DFT results

ωB97M-V/SMD//B3LYP-D4 with no outer waters gives the formation of [Sn(H3SiO4)2(OH)2(H2O)2] and H2O from [Sn(H3SiO4)(OH)3(H2O)2] and H4SiO4 in aqueous solution (ligand, in any protonation state: silicate) (remark: not checked against measurements, and ωB97M-V/SMD's mean absolute error on binding constants is 9.3 log units) a log_10 K (25 °C) of 2.9 and a standard Gibbs free energy of reaction at 25 °C of -16.6 kJ/mol.

ωB97M-V/SMD//B3LYP-D4 with 12 explicit outer waters gives the reaction [TiO(H3PO4)(H2O)4]²⁺ + H3PO4 ⇌ [Ti(H2PO4)(H3PO4)(OH)(H2O)3]²⁺ + H2O in aqueous solution (ligand, in any protonation state: phosphate) (remark: not checked against measurements, and ωB97M-V/SMD's mean absolute error on binding constants is 2.5 log units) a log_10 K (25 °C) of 1.1 and a standard Gibbs free energy of reaction at 25 °C of -6.1 kJ/mol.

PBE0-D3(BJ)/SMD//B3LYP-D4 with no outer waters gives the ligand exchange [Ru(OH)4(H2O)2] + C4H6O6 → [Ru(C4H3O6)(OH)(H2O)2] + 3 H2O in water (ligand, in any protonation state: L-tartrate) (remark: not checked against measurements, and ωB97M-V/SMD's mean absolute error on binding constants is 9.3 log units) a log_10 K (25 °C) of 13.9.

LC-ωPBE-D3(BJ)/SMD//B3LYP-D4 with no outer waters gives the aqueous ligand substitution [Te(C3H2O4)(OH)5]⁻ + C3H4O4 → [TeO(C3H3O4)2(OH)3]⁻ + H2O (ligand, in any protonation state: malonate) (remark: not checked against measurements, and ωB97M-V/SMD's mean absolute error on binding constants is 9.3 log units) a log_10 K (25 °C) of -6.0.

LC-ωPBE-D3(BJ)/SMD//B3LYP-D4 with no outer waters predicts that the formation of [NbO(C2H4NO2)(C2H5NO2)(OH)2] and H2O from [NbO(C2H4NO2)(OH)2(H2O)] and C2H5NO2 in aqueous solution (ligand, in any protonation state: glycinate) (remark: not checked against measurements, and ωB97M-V/SMD's mean absolute error on binding constants is 9.3 log units) has a log_10 K (25 °C) of 1.4.

r2SCAN-D4/SMD//B3LYP-D4 with 12 explicit outer waters predicts that the reaction [TiO(C2H4NO2)(OH)3(H2O)]²⁻ + C2H5NO2 ⇌ [TiO(C2H4NO2)2(OH)2]²⁻ + 2 H2O in aqueous solution (ligand, in any protonation state: glycinate) (remark: not checked against measurements, and ωB97M-V/SMD's mean absolute error on binding constants is 2.5 log units) has a log_10 K (25 °C) of 4.5.

ωB97M-V/C-PCM//B3LYP-D4 with no outer waters gives the aqueous equilibrium [Zr(OH)4(H2O)2] + C6H9N3O2 ⇌ [Zr(C6H8N3O2)(OH)3] + 3 H2O (ligand, in any protonation state: L-histidinate) (remark: not checked against measurements, and ωB97M-V/SMD's mean absolute error on binding constants is 9.3 log units) a log_10 K (25 °C) of 13.2.

LC-ωPBE-D3(BJ)/SMD//B3LYP-D4 with no outer waters gives the formation of [Pt(C2H3N3)(OH)4(H2O)] and H2O from [Pt(OH)4(H2O)2] and C2H3N3 in aqueous solution (ligand, in any protonation state: 1,2,4-triazole) (remark: not checked against measurements, and ωB97M-V/SMD's mean absolute error on binding constants is 9.3 log units) a log_10 K (25 °C) of 8.9.

LC-ωPBE-D3(BJ)/SMD//B3LYP-D4 with no outer waters gives the aqueous equilibrium [Te(HPO4)(OH)5]⁻ + H3PO4 ⇌ [TeO(H2PO4)2(OH)3]⁻ + H2O (ligand, in any protonation state: phosphate) (remark: not checked against measurements, and ωB97M-V/SMD's mean absolute error on binding constants is 9.3 log units) a log_10 K (25 °C) of 2.4.

LC-ωPBE-D3(BJ)/SMD//B3LYP-D4 with no outer waters predicts that the aqueous equilibrium [Zr(OH)4(H2O)2] + C7H6O2 ⇌ [Zr(C7H5O2)(OH)3(H2O)2] + H2O (ligand, in any protonation state: benzoate) (remark: not checked against measurements, and ωB97M-V/SMD's mean absolute error on binding constants is 9.3 log units) has a log_10 K (25 °C) of 6.4.

ωB97M-V/C-PCM//B3LYP-D4 with no outer waters predicts that the aqueous equilibrium [Hf(OH)2(H2O)6]²⁺ + C2H4O3 ⇌ [Hf(C2H2O3)(H2O)6]²⁺ + 2 H2O (ligand, in any protonation state: glycolate) (remark: not checked against measurements, and ωB97M-V/SMD's mean absolute error on binding constants is 9.3 log units) has a log_10 K (25 °C) of 4.5.

r2SCAN-D4/SMD//B3LYP-D4 with no outer waters and a literature proton hydration energy predicts that the reaction [Pt(OH)4(H2O)2] + HSO4⁻ + H⁺ ⇌ [Pt(SO4)(OH)2(H2O)3] + H2O in aqueous solution (ligand, in any protonation state: sulfate) (remark: not checked against measurements, and ωB97M-V/SMD's mean absolute error on binding constants is 9.3 log units) has a log_10 K (25 °C) of 6.8.